Simulation summary

| Crystal | Symmetry | System | Functional | Remark | Surface energy per unit area [J/m²] |
|---|---|---|---|---|---|
| NiCo2V (01-12) surface | R-3m | - | PBEsol | - | 3.1 |
| In3ZnMg4 (104) surface | P4/mmm | - | r2SCAN+rVV10 | - | 0.7 |
| HgGa2GeAs4 | I-42m | (110) surface | r2SCAN+rVV10 | - | 0.7 |
| Zr8O3N (221) surface | P2/m | - | r2SCAN | - | 2.0 |
| GaI3O9 (11-20) surface | P6_3 | - | r2SCAN | perhaps lowered by a distortion | 0.5 |
| ordered HgSe0.75S0.25 (11-20) surface | P3_221 | - | r2SCAN+rVV10 | - | 0.4 |
| Sr2GeSe4 | Ama2 | (001) surface | r2SCAN+rVV10 | - | 0.5 |
| CsPd4Sb12 | Im-3 | (100) surface | r2SCAN | - | 0.4 |
| MnSn2O6 | P42/mnm | (100) surface | r2SCAN+U | - | 1.4 |
| Cu2SiS3 (100) surface | Cmc2_1 | - | r2SCAN+rVV10 | - | 0.4 |
| Sn3SrSe4 (110) surface | Cmmm | - | r2SCAN | - | 0.2 |
| Zr5Sc2O13 (0001) surface | R3 | - | r2SCAN | - | 1.1 |
| Ru3Si (111) surface | Fm-3m | - | r2SCAN | - | 1.8 |
| BiRhCa (101) surface | Pnma | - | r2SCAN+rVV10 | - | 0.9 |
| MgF2 | Pbcn | (001) surface | r2SCAN | - | 0.9 |
| YNi3Si2 | C2/m | (201) surface | r2SCAN | - | 2.0 |
| Sr3SiO5 (301) surface | I4/mcm | - | r2SCAN | may be polar | 1.2 |
| scheelite-type CrSrO4 (112) surface | - | NM calculation | r2SCAN | - | 0.5 |
| AlFe2Er (001) surface | Pmma | - | r2SCAN | - | 1.2 |
| C15 Bi2Rb (311) surface | - | - | r2SCAN+rVV10 | - | 0.3 |
| YSbO4 | P21/c | (001) surface | r2SCAN | - | 1.4 |
| Al3Pd5 (041) surface | Pbam | - | r2SCAN | - | 1.5 |
| ZnNa2GeO4 (011) surface | Pc | - | r2SCAN+rVV10 | may be polar | 0.9 |
| orthorhombic MgGeN2 (120) surface | - | - | r2SCAN+rVV10 | - | 2.1 |
| Hf3Sc (30-31) surface | P6_3/mmc | - | r2SCAN | - | 1.9 |
| FeMo5V6 (100) surface | Immm | - | r2SCAN | - | 2.8 |
| Na2AsTe2 (010) surface | P2_12_12_1 | - | r2SCAN+rVV10 | - | 0.3 |
| Sn2Ni2TiSc (01-12) surface | R3m | NM calculation | r2SCAN | - | 1.6 |
| Al3AgZr12 (114) surface | P4/mmm | - | r2SCAN | - | 1.8 |
| CaCu2Si2 | I4/mmm | (103) surface | r2SCAN | - | 1.2 |
| MgHo2 (101) surface | I4/mmm | - | r2SCAN+rVV10 | - | 1.2 |
| Sn2InPd (102) surface | P4/mmm | - | r2SCAN+rVV10 | perhaps lowered by a distortion | 0.2 |